DFT results

When the Cu-Pt-Au-In compound CuPt₃Au₃In₃ in #156 is calculated with PBEsol, the volume per atom is 18.5 A^3/atom.